Simulation summary

AlCl3I(ads) → AlCl3(ads) + I(ads) on Al-terminated Al3Ta(110) by RPBE//rev-vdW-DF2 (remark: this method puts whole depositions too far uphill) → ΔrE for separately adsorbed species -0.82 eV
gas-phase dissociative ionization e⁻ + Ir(MeCp) → Ir + MeCp⁺ + 2 e⁻ by ωB97M-V//ωB97X-D3(BJ) (remark: not checked against measurements; includes a large, rough spin-orbit shift; a ground state's spin is unsure) → Eth (thermochemical, 0 K) 10.83 eV
bare W(110) vs. methylated a-SiO2 as a SiOCH model (2.8 nm⁻² Si-CH3, 1.4 nm⁻² OH), initial uptake of bis(ethylcyclopentadienyl)ruthenium after the inhibitor bis(dimethylamino)dimethylsilane (100 Pa; a layer with a one-molecule gap in each cell wherever it stays, which leaves SiOCH with none), precursor pressure of 10 Pa by transition-state theory on optB88-vdW//r²SCAN+rVV10 (no better than guessing on published processes) (remark: r2SCAN+rVV10 missed its lab check on sticking probabilities; first steps on ideal surfaces, not a film's selectivity; one patch of a glass that a learned potential made; the limits are for a further step that takes 1 s or no time; the slab may have a lower form; this approach missed its lab check on selectivity; uptake on SiOCH may be too high; uptake on W(110) may be too high) → minimum log10 ratio of the uptake rate on W(110) to that on SiOCH at 150 °C 14.4, upper limit of the log10 uptake-rate ratio W(110)/SiOCH at 150 °C 18.1
the gas-phase dissociation SeCl(SMe)⁺ → SeCl⁺ + SMe by ωB97M-V//ωB97X-D3(BJ) (remark: not checked against measurements) → dissociation energy at 0 K 3.12 eV
amorphous In-Ga-Zn-O (In:Ga:Zn = 2:3:1), 12 Zn atoms, pristine structure from quench run 1 by r²SCAN with semicore states (remark: such values missed their lab check; a learned potential made the glass) → avg. ⁶⁷Zn QCC magnitude (C_Q, all sites) 22.4 MHz, ⁶⁷Zn QCC C_Q (mean magnitude over the 5 atoms with oxygen coordination number 4) 26.4 MHz, ⁶⁷Zn QCC C_Q (mean magnitude over the 6 atoms with oxygen coordination number 5) 19.1 MHz
alpha-Al2O3 in R-3c, N on O's site next to interstitial H, charge 0, atom: Al with 5 O at 1.85 to 2.02 Å and 1 N at 1.88 Å, 1.9 Å from the defect by r²SCAN ΔSCF (remark: such values missed their lab check, which had only other elements) → ΔBE(Al 2p) vs. defect-free bulk -0.40 eV, initial-state contribution to the Al 2p core-level shift relative to the perfect crystal -0.33 eV, ΔEB(Al 2p) due to final-state effects (vs. the pristine host) -0.07 eV
bare NiSi(010), in the setting Pnma, whose b is the shortest axis, tricarbonyl(trimethylenemethane)ruthenium adsorbed on a full inhibitor layer of aniline (bound by aniline → C6H6N* + H*; 2.7 per nm²), less one molecule per cell,, 1.13 nm² cell by optB88-vdW//r²SCAN+rVV10 (remark: not checked against measurements; the slab has a lower form) → molecular adsorption energy (negative if bound) -1.02 eV
the gas-phase dissociation Ru(CO)3(OH2) → Ru(CO)3 + H2O by PBE0-D3(BJ)//ωB97X-D3(BJ) (remark: not checked against measurements) → bond strength (BDE, 0 K) 0.93 eV
O segregant at the Σ3 (112)[1-10] STGB in bcc W, one impurity atom per 0.74 nm² by r²SCAN (remark: this method missed its lab check) → segregation energy at the most stable site, relative to an interstitial site in bulk W (negative = favorable segregation) -1.77 eV
polar dissociation of an isolated TiF2(OH)2 molecule to TiF2(OH)⁺ and OH⁻ by electron impact by B2GP-PLYP-D3(BJ)//ωB97X-D3(BJ) (remark: not checked against measurements) → Eth (thermochemical, 0 K) 11.40 eV
gaseous ZrCpH2, name: (cyclopentadienyl)dihydridozirconium by CCSD(T)//ωB97X-D3(BJ) (remark: not checked against measurements) → first vertical ionization energy 6.62 eV, adiabatic ionization potential 6.31 eV, EA_v 0.44 eV, adiabatic electron affinity Eea 0.68 eV, VDE (anion) 0.77 eV
interstitial O in amorphous Ga-Zn oxide (Ga:Zn = 1:2), at a site where it rests at charge 0 as a peroxide ion, with O bonded to Ga at 1.95 Å, Zn at 2.07 Å, Zn at 2.25 Å, and O bonded to Zn at 2.07 Å, Zn at 2.09 Å by HSE (remark: a learned potential made the glass; not checked against measurements, and a related check on crystals missed; a single hole may be bound too weakly; one site in one model) → (-1/0) defect level below the bottom of the conduction band 1.39 eV, (-2/-1) defect level below the bottom of the conduction band 1.64 eV, (-1/0) defect level above the top of the valence band 1.37 eV, (-2/-1) defect level above the top of the valence band 1.12 eV
Ge2 Lu1 in Cmcm by TASK (remark: not checked against measurements) → ρ₀λ product along a (constant mean free path approximation) 11.9 ×10⁻¹⁶ Ω m², resistivity–mean free path product for transport along b, constant-λ approximation 23.2 ×10⁻¹⁶ Ω m², ρ₀λ product along c (constant mean free path approximation) 9.25 ×10⁻¹⁶ Ω m², ρλ averaged over directions at constant λ 12.8 ×10⁻¹⁶ Ω m²
neutral aqueous hydrolysis of WO2(OH)–OWO2OH (a cluster mimicking WO3) at the W–O bond, microsolvated by 3 additional waters, hydrolysis in pure water by ωB97M-V/C-PCM//B3LYP-D4 (remark: this method missed its lab check; includes the metal's uptake of water; the metal may hold too few waters; forms with a further bridge, which can be much lower, were left out) → free energy of the pre-reaction complex with respect to the isolated reactants at 25 °C -58.9 kJ/mol, free energy barrier to W–O bond breaking measured from the isolated reactants at 25 °C -3.5 kJ/mol, ΔG of the product complex vs. separated reactants (25 °C) -8.0 kJ/mol
amorphous-phase In2O3, O atom (of a hydroxyl; neighbours In at 2.21 Å (which has 5 O), In at 2.22 Å (5 O), In at 2.28 Å (5 O); H at 0.972 Å; 0.97 Å from the defect) at an O vacancy holding two H (charge +2; as one H on metal and a hydroxyl; the missing O was bonded to 4 In; nearest metals In at 2.1 Å, In at 2.5 Å, In at 2.8 Å, In at 2.9 Å and In at 3.5 Å) by HSE06 on r²SCAN geometries (remark: such values missed their lab check; a learned potential made the glass) → ¹⁷O C_Q -5.87 MHz, electric-field-gradient (EFG) asymmetry η 0.02
elementary step SiBr2Cl* + * → SiBrCl* + Br* on tetragonal MoSi2(112) with Si termination by harmonic transition-state theory on optB88-vdW//rev-vdW-DF2 (remark: the same calculation in rev-vdW-DF2 missed its lab check on barriers) → log10 of the forward rate constant in s⁻¹ at 200 °C 10.1, log10 of the forward rate constant in s⁻¹ at 300 °C 10.5, log10 of the forward rate constant in s⁻¹ at 400 °C 10.8, log10 of the backward rate constant in site⁻¹ s⁻¹ at 300 °C and unit coverages 7.5
product complex of the gas-phase silylation MoCp(CO)2(NO) + SiH4 → Mo(SiH3)(CO)2(NO) + CpH, total electron spin 0 by ωB97X-D3(BJ) → entropy relative to the separated reactants at 298 K and 1 bar -158.2 J/(mol K), length of the additional C-Si bond between the two reactants 2.62 angstrom, MBO(C–Si) for the additional bond between reactants 1 and 2 0.29, sum of Hirshfeld charges on the atoms of the first reactant 0.05 e
RuCl2(CO) adsorbed on Ru(0001) precovered with 9.8 O per nm², 1.02 nm² cell by r²SCAN+rVV10//rev-vdW-DF2 (remark: the same calculation in rev-vdW-DF2 missed its lab check on clean surfaces; the layer rearranges into a higher form than its reference, and a lower one may exist; an adsorbed state may be short-lived) → adsorption energy relative to that on the clean surface (positive = destabilized) 1.52 eV
bare Mo(110), reaction [C5H4N]* + Mo(NtBu)2(NMe2)2 → NMe2* + [C5H4N]Mo(NtBu)2(NMe2)* (Mo(NtBu)2(NMe2)2 = bis(tert-butylimido)bis(dimethylamido)molybdenum) at a full inhibitor layer of pyridine (bound by pyridine → C5H4N* + ½ H2; 4.6 per nm²), 1.54 nm² cell, gas at 10 Pa by transition-state theory on rev-vdW-DF2//r²SCAN+rVV10 (remark: not checked against measurements; from a constrained structure, not a true saddle; with estimated vibrations) → log10(k/s⁻¹) from the adsorbed state at 250 °C -40.0
AlP (aluminum monophosphide) in F-43m, He interstitial at the (111) ISF, charge state 0, relative to its most stable bulk site by HSE06 on r²SCAN geometries (VASP) (remark: not checked against measurements) → site energy E_site for a position adjacent to 3 Al and 3 P, offset 1.7 Å from the middle of the fault toward the anion-polar face -0.185 eV
the gas-phase dissociation Si2H5(NiPr2) → SiH2(NiPr2) + SiH3, parent molecule: (diisopropylamino)disilane by B2GP-PLYP-D3(BJ)//ωB97X-D3(BJ) (remark: not checked against measurements) → bond strength (BDE, 0 K) 3.09 eV
gas-phase dissociative ionization e⁻ + NiCpH → NiH + Cp⁺ + 2 e⁻ by r²SCAN-D4//ωB97X-D3(BJ) (remark: not checked against measurements) → Eth (thermochemical, 0 K) 11.28 eV
methylated amorphous SiO2 (a model of SiOCH), with 2.8 Si-CH3 and 1.4 OH per nm², reaction O-H* + Ru(EtCp)2 → O-Ru(EtCp)* + EtCpH (Ru(EtCp)2 = bis(ethylcyclopentadienyl)ruthenium) at a full inhibitor layer of (dimethylamino)dimethyl(3,3,3-trifluoropropyl)silane (bound by SiMe2(C2H4CF3)(NMe2) + H* → SiC5H10F3* + C2H7N; 0.7 per nm²), 1.45 nm² cell by r²SCAN+rVV10 (remark: an unconfirmed saddle; includes a rearrangement of the surface; one patch of a glass that a learned potential made; the slab may have a lower form) → reacting H···C separation at the transition state 1.38 angstrom, reacting Ru···O separation at the transition state 2.14 angstrom, reacting O···H separation at the transition state 1.23 angstrom, d(Ru–C)_TS, shortest of 5 reacting pairs 2.17 angstrom, d(Ru–C)_TS, longest of 5 reacting pairs 3.05 angstrom
gaseous CrCp, name: (cyclopentadienyl)chromium by binary-encounter-Bethe (BEB) theory on Hartree-Fock orbitals with an ωB97M-V threshold (remark: not checked against measurements; Hartree-Fock's electronic state may differ from DFT's) → peak electron-impact TICS 14.3 Å², electron energy at which the ionization cross section peaks 71 eV